Computed values

formula  case  theory  remark  net Pt deposition per ALD cycle at 400 °C [atoms/nm²]
two-step (AB) thermal ALD of Pt on single-crystal Pt(111), A = Pt(CH3)2(CO)2, B = HCHO  doses: 10 Pa for 2 s then 100 Pa for 10 s, with 5 s purges  a mean-field microkinetic model on r2SCAN+rVV10//rev-vdW-DF2 (worse than guessing on published processes)  this model missed its lab check; the model has no sink for the precursor's carbon, so any that stays limits growth; saturation is unsure, as dense layers rebuild the surface; self-limited growth, with solid C favoured; the cycles swing, perhaps falsely, and their mean is taken  0.46